First-principles data

RPBE ΔSCF on r²SCAN+rVV10 geometries run on W(110)-(2×1)-O (θ = 1/2, 3-fold hollow sites), surface W atom (bonded to O and 10 W, and to C of the adsorbate; 1.1 Å below the adsorbate-free surface's top heavy atom; one of 2 alike) beside reacted Mo(CO)6 (split into C5MoO5 (on O) and CO (on W)), surface coverage 0.88 nm⁻² (remark: its lab check passed, but had no case like this; other products may be lower) finished: core-level W 4f7/2 binding energy (from the Fermi level, calibrated to one measured line) = 31.48 eV, core-level W 4f7/2 binding-energy shift (relative to the substrate's own line) = 0.09 eV